Calculated properties

a fit to the RPA's screening (on r²SCAN's bands) predicts that MgBe2O3 in Imm2, no. 44 has an inverse range of the screening of 1.47 Å⁻¹.

a fit to the RPA's screening (on r²SCAN's bands) gives AlBN2 in P2, no. 3 an inverse range of the screening of 1.41 Å⁻¹.

a fit to the RPA's screening (on r²SCAN's bands) predicts that K6MgBr6Cl2 in Fm-3m, no. 225 has an inverse range of the screening of 1.19 Å⁻¹.

a fit to the RPA's screening (on r²SCAN's bands) predicts that HgWAsPSe2 in P3m1, no. 156 has an inverse range of the screening of 1.27 Å⁻¹.

a fit to the RPA's screening (on r²SCAN's bands) gives beta-gallium sesquioxide an inverse range of the screening of 1.46 Å⁻¹.

a fit to the RPA's screening (on r²SCAN's bands) predicts that Hf(TeO3)2 in P21/c, no. 14 has an inverse range of the screening of 1.27 Å⁻¹.

a fit to the RPA's screening (on r²SCAN's bands) predicts that GeSiAs2 in Cm has an inverse range of the screening of 1.18 Å⁻¹.

a fit to the RPA's screening (on r²SCAN's bands) gives Ag2BeGeSe4 in I-4, no. 82 an inverse range of the screening of 1.22 Å⁻¹.

a fit to the RPA's screening (on r²SCAN's bands) predicts that AgBe3AlTe5 in P1 has an inverse range of the screening of 1.19 Å⁻¹.

a fit to the RPA's screening (on r²SCAN's bands) gives CdGeN2 (cadmium germanium nitride) in I-42d, no. 122 an inverse range of the screening of 1.40 Å⁻¹.

a fit to the RPA's screening (on r²SCAN's bands) predicts that LiCaCuGeS4 in Pc has an inverse range of the screening of 1.23 Å⁻¹.

a fit to the RPA's screening (on r²SCAN's bands) predicts that CsAgTe in P63/mmc, no. 194 has an inverse range of the screening of 1.14 Å⁻¹.